DFT results

| Compound | Space group | Functional | Calculated band gap [eV] | observed |
|---|---|---|---|---|
| double perovskite Ba₂CdWO₆ | - | DD-r²SCANH with spin-orbit coupling | 5.26 | - |
| CuTe₂Br | P2₁/c | HSE | 1.29 | optical gap 1.2 eV (single crystal, 298 K, spectral reflectance) |